At the GGA-PBEsol level, NbTi3O8 (niobium titanium oxide) (P2/m) shows a volume of 11 Å^3/atom.
At the GLLB-SC level, GaAlO3 (R3c) (+1.6% biaxial strain in the (0001) plane, other dimensions held) shows an effective mass of electrons of 0.36 m_e.
At the GGA-PBE level, RuIrSi4 (R-3m) (on the lattice of RuCoSi4) shows a DOS within ~0.2 eV of EF of 0.366 states/eV per atom.
According to DFT-LDA, BaLaTi2O6 (barium lanthanum titanium oxide) (Fm-3m) (lattice fixed to that of BaLaFe2O6) has an average distance from each atom to its closest neighbor of 2.058 Å and an average nearest-neighbor distance at the 6-coordinate Ti site of 1.900 Å.
At the DFT-LDA level, Sr2FeI6 (Fm-3m) (at 4 GPa) shows a theoretical energy band gap of 0.3 eV.
According to GGA-PBE, Cr2PSi (P-6m2) has a formation energy per atom of -0.4 eV atom⁻¹.
According to rigid-ion Morse (force field), ordered Sn0.25Ge0.25Si0.5O2 (P2/m) (+3% [010] uniaxial strain) has a volume of 10 Å^3/atom.
At the DFT-LDA level, ZrPtS4 (zirconium platinum sulfide) (P2/m) (-1% isotropic strain within the (100) plane) shows a strain energy of 1.835 meV/atom and a mean biaxial stress (tension positive) of -1.608 GPa.